First-principles data

According to HSE06, KLiS in P4/nmm, No. 129 has a computed smallest direct band-gap energy Eg,dir of 4.30 eV.
At the r2SCAN level, sodium tetrafluoroaluminate in C2, No. 5 shows a ρ of 2.58 g/cm3 and a cohesive energy of 4.95 eV/atom.
At the r2SCAN level, L12 Pt3Ga(211) shows a specific surface energy of 1.78 J/m^2.
At the VASP (PBEsol with hybrid band edges) level, 850 °C-grown Ge with 10^19.75/cm³ Ga doping (remark: in holes, at the solubility limit) shows a log₁₀ of the upper limit on doping in cm⁻³ of 20.63.
According to VASP (PBEsol), (Li, S)-codoped ZnTe (10^20.7 and 10^19.5 cm⁻³, respectively) grown at 1000 °C and an anion share of 1 (remark: in holes, at the solubility limit) has a log₁₀ of the upper limit on doping in cm⁻³ of 20.47.
According to r2SCAN, the (10-10) surface of SrRh in P63/mmc has a specific surface energy of 0.72 J/m^2.
According to our DFT code (PBEsol), Si: the Si(001) surface with 4 Ge added, structure 8e0dc8 has an energy relative to the starting structure of -2.51 eV.
According to HSE (33% exact exchange) defect energies in mass action, CdTe:Li (N_Li = 10^20.7 cm⁻³, T_growth = 1000 °C, anion share = 1) has a decimal logarithm of the hole number density per cubic centimetre of 19.25, a log10 of the compensating charge concentration in cm⁻³ of 20.08, a log10 concentration at the solubility limit (at./cm³) of 21.22 and a solute supersaturation Δμ of -0.0829 eV.
At the r²SCAN+rVV10 level, Yb2MgSi2(100) in P4/mbm, No. 127 shows a specific surface energy of 1.55 J/m^2.
At the HSE06 level, CsS3 in P-1, No. 2 shows a computed band-gap energy of 2.50 eV.
According to r²SCAN+rVV10, InCrO4Cl in P4/n, No. 85 has a net magnetization of 0.00 Bohr magnetons per atom.
According to r2SCAN, LaEr2S3F3 in P4/nmm, No. 129 has a mean surface energy of the equilibrium morphology of 0.55 J/m^2, a percentage of total facet area from the dominant form in the equilibrium morphology of 46 %, a flatness of the equilibrium crystal habit of 1.8, an elongation of the Wulff shape of 1, a sphericity of the Wulff shape of 0.86 and a formation energy of a 5-nanometer particle of -3.280 eV/atom.
According to r2SCAN, Ta7AsSe2 in P21/m, No. 11 has a ρ of 13.43 g/cm3, a cohesive energy of 6.78 eV/atom and a total DOS at the Fermi energy of 0.493 per eV per atom.
At the r²SCAN+rVV10 level, RbI7 in P21/c, No. 14 (nonmagnetic calculation) shows an atomic volume of 44.5 Å³/atom.
At the PBE level, cubic nickel disulfide(100) (nonmagnetic calculation) shows a specific surface energy of 0.18 J/m^2.
According to r²SCAN+rVV10, Pd4Pb4GeAs in Cm, No. 8 has a net magnetization of 0.00 Bohr magnetons per atom.
According to r²SCAN+rVV10, RbTa2AsS2 in P63/mmc (no spin) has a ΔHf of -1.08 eV/atom.
At the VASP (PBEsol with hybrid band edges) level, Al-doped 4H-SiC (10^19.6 cm⁻³) grown at 2200 °C with an anion share of 1 shows a decimal logarithm of the hole number density per cubic centimetre of 17.19, an acceptor level above the valence band maximum of 0.354 eV and a solute supersaturation Δμ of -0.620 eV.
At the LDA level, ZrAsP in P4/nmm, No. 129 shows an atomic volume of 17.4 Å³/atom.
According to LDA, KRhP in P4/nmm, No. 129 (compare: mixture) has a computed LDA band gap of 0.00 eV.
According to LDA, Ti2CBi2 in R-3m, No. 166 has an atomic volume of 19.1 Å³/atom.
At the r2SCAN level, CeNi4Cu in P-6m2, No. 187 (remark: the magnetic order is undecided) shows a maximum local moment m_max of 0.39 μ_B, a spontaneous magnetization of 0.02 T, a Fermi-level spin polarization magnitude of 52 % and an energy of the lowest non-ferromagnetic order relative to the ferromagnetic state of 3 meV per magnetic atom.
At the r²SCAN+rVV10 level, Au2ZrBr6 in C2/m, No. 12 shows a net magnetization of 0.00 Bohr magnetons per atom.
At the DFT code (HSE06) level, the C_B(0,-1) C_B(0,0) C_N(0,-1) C_N(0,0) defect in hBN under (+3, +3)% strain shows a 0–0 transition energy of 2.870 eV, a HR factor S of 2.10, a dipole moment difference between excited and ground states of 0.839 D and a ground-state-to-triplet energy gap of 2.16 eV.